1. hcp Re (P63/mmc), (11-20) surface, 6.9 Å film: LDA density of states within about 0.2 eV of the Fermi level 0.992 states/eV per atom
2. ordered Zr0.5Ti0.5Si, thin (100)-oriented layer, approximately 8 Å thick, indexed in the ordered unit cell, with V on the outermost Ti sites: PBE density of states within about 0.2 eV of the Fermi level 0.644 states/eV per atom, spin polarisation near the Fermi level 18.80 %, largest spin moment on one atom 1.163 μB